Calculated properties

Within r2SCAN+rVV10, Ag₄MnO₃S (P1) is found to have a largest atomic moment of 4.22 μB, a magnetisation of 0.00 T, a size of the spin polarisation at Fermi level of 3 % and a lead of parallel spins over the best other order of -28 meV per magnetic atom.

Li₂V₃AlC₂₈S₈ (R3̄) was studied in r2SCAN (remark: the magnetic order is undecided), where its largest atomic moment equals 1.24 μB, its magnetisation equals 0.09 T, its size of the spin polarisation at Fermi level equals 76 % and its lead of parallel spins over the best other order equals 0.0 meV per magnetic atom.

Within PBEsol, Co₃Cu₅ (R3̄m) (remark: the magnetic order is undecided) is found to have a largest atomic moment of 1.68 μB, a magnetisation of 0.00 T, a size of the spin polarisation at Fermi level of 0.00 % and a lead of parallel spins over the best other order of -1 meV per magnetic atom.

Within r2SCAN, CuHfO3 (P63/mmc) (remark: the magnetic order is undecided) is found to have a largest atomic moment of 0.08 μB, a magnetisation of 0.02 T, a size of the spin polarisation at Fermi level of 34 % and a lead of parallel spins over the best other order of 2 meV per magnetic atom.